Calculated properties

PtNi2, (010)-oriented film, ≈11 Å thick, Ni → Fe substitution at the outermost Ni sites | PBEsol+SOC | work function 5.19 eV
SnZnCrSe4 [Imma] | DFT (r2SCAN) | lattice constant a 7.706 Å | b 7.717 Å | unit-cell parameter c 10.97 Å